Computed values

[PBEsol] SrAuSn2 (Cmcm), (001) surface, 9.3 Å film: workfunction = 3.96 eV
[PBEsol] Au2Ag3, (0001) surface slab, about 12 Å thick ({111} on the underlying cubic axes), with Li for the outermost Ag (remark: doubtful): workfunction = 3.55 eV
[rVV10] NbPt4Pd2, (110) surface slab, about 11 Å thick (on the ordered crystal's own axes), with Au for the outermost Pd: workfunction = 5.41 eV
[PBEsol] Pd4Cu5(0 0 1) surface (Immm), 10.6 Å film: workfunction = 5.08 eV